Calculated properties

Task: estimate the r2SCAN meta-GGA result for VRe$_{2}$B [Cmcm].
Answer: volume 12.0 Å³/atom

Task: estimate the r2SCAN meta-GGA result for AlTi$_{2}$Nb$_{2}$N$_{5}$ [I4/mmm].
Answer: volume 9.9 Å³/atom